| Crystal | Space group | System | Functional | Remark | Result |
|---|---|---|---|---|---|
| GeSi3C | R-3m | neutral point defect Si_C, 40-site supercell | DFT (r2SCAN) | - | electronic DOS in a window of about ±0.4 eV centered on the Fermi energy 0.050 states/eV per atom |
| Ag2ClF2(001) slab | Fddd | film 7.1 angstroms in thickness | MS-PBEl | - | electronic DOS in a window of about ±0.2 eV centered on the Fermi energy 0.387 states/eV per atom |
| Rh4NiAuGa2 | P4/mmm | Al substituting for Ga (next to 4 Ni and 8 Rh), 1 in 8 | DFT (PBEsol) | - | lattice constant a 4.001 angstrom; unit-cell parameter c 6.818 angstrom; avg. dopant–NN distance (12 neighbors) 2.631 angstrom; ΔV_atom/V_atom -0.079 % |
| WRu2Ir | Cmcm | - | SCAN+rVV10 | - | volume 13.8 Å³/atom |
| Pt4S2Se3Te3 | P1 | neutral S interstitial, 24-atom cell, from the pure elements | r2SCAN+D3(BJ) | - | formation energy E_f 1.12 eV |
| MgZn2O3 | P21/m | point defect Cd_Zn (site 2 of 2), site fraction 1/8 | DFT (PBEsol) | - | ΔE_sub 1.18 eV |
| NbW2MoCo8 | P-4m2 | neutral Co vacancy (site 2 of 2), 24-atom cell | DFT (r2SCAN) | - | average displacement of first-nearest-neighbor atoms away from the defect site -0.107 angstrom; maximum host-atom displacement 0.141 angstrom |
| Ti6C5(110) slab | C2/m | film 13.1 angstroms in thickness | DFT (r2SCAN) | - | WF 2.63 eV |
| YbAuIn2 | Cmcm | - | rMS-RPBEl | - | electronic DOS in a window of about ±0.4 eV centered on the Fermi energy 0.319 states/eV per atom |
| IrGa4Al | I4/mcm | point defect Ag_Ir, with 25% silver | DFT (r2SCAN) | doubtful: the k-mesh, or the interpolation on it, may be too coarse | electronic DOS in a window of about ±0.4 eV centered on the Fermi energy 0.317 states/eV per atom |
| Cu2SiSeTe2 | Cmc21 | - | WC | doubtful | m_e* 0.43 m_0 |
| WMoS3Te | R3m | neutral point defect V_Te, 54-site supercell | DD-r2SCANH | - | calculated maximum gap around the Fermi energy 0.814 eV; calculated E_LUMO − E_HOMO 0.814 eV |
| Ti3SiO8 | Pm | neutral point defect V_O (site 5 of 8), vs. pure elements, 24 atoms/cell | hybrid DFT (HSE06) | doubtful: it includes the strain energy of another functional's geometry | formation energy E_f 5.40 eV |
| SnGe3Si6 | R3m | P substituting for Si (site 6 of 6), 1 in 42 | hybrid DFT (HSE06) | doubtful: it includes the strain energy of another functional's geometry | ΔE_sub 0.74 eV |
| LiLuS2 | R-3m | - | SOGGA | - | volume 18.5 Å³/atom |
| Ti5CuSb2 | C2/c | point defect Fe_Cu, site fraction 1/4 | DFT (r2SCAN) | - | ΔE_sub 0.41 eV |